Simulation summary

As₂SSe₂ in C2/m by rMS-RPBEl (remark: doubtful: it includes the strain energy of another functional's geometry) → E_form 0.0 eV/atom
Ti₅S₄Se₆ in C2/m, C2/m site ordering, fraction of unlike pairs = 23% by r2SCAN+D3(BJ) → volume per atom 21 Å^3/atom
HfPtS4 in P1 by PET-MAD-S 1.6+D3(BJ) (machine-learned potential) → volume per atom 21 Å^3/atom
MgCa in Pm-3m by BLYP (remark: doubtful) → average band velocity magnitude at EF 5.314 10⁵ m/s, Poisson's ratio (Hill) 0.243
Zn₂CoMn in I4/mmm by r²SCAN → magnetic moment 1.2 μB/atom
BaNaBiS3 in P21/m by MACE-MPA-0 (machine-learned potential) → G_Hill 14.51 GPa, Hill-averaged Young's modulus 37.91 GPa, Poisson's ratio (Hill) 0.306, speed of sound (longitudinal, polycrystalline) 3.351 km s⁻¹, vt (polycrystal) 1.771 km s⁻¹, ΘD (elastic) 194.5 K
C₄H₆N₂S₂Ge in Pmmn, same cell size and shape as C₄H₆N₂S₂Sn by HISS → theoretical minimum vertical band gap 5.053 eV
RhLi₂Na₂O₄ in C2/m by optB88-vdW → magnetic moment 0.1 μB/atom
Sn₂AuPdAg₂ in P4/nmm by GGA-PBEsol → E_form -0.2 eV/atom
Cd₂PdK₂Cl₈ in C2/m by r²SCAN → volume per atom 26 Å^3/atom
SnAu₂Sb in P4/mmm, uniaxial [110] strain of -1.6% by HSE → theoretical band gap Eg 0.0 eV
HfWTe₄ in Cm by r2SCAN+rVV10 → density of electronic states g(E) within roughly 0.2 eV on either side of the Fermi level 0.615 states/eV per atom